1. Hf4O2N3 in Cm, monoclinic: LDA (remark: doubtful: it includes the strain energy of another functional's geometry) enthalpy of mixing ΔH_mix from the I4/m end members Hf4O5 and Hf4N5 -142.0 meV/atom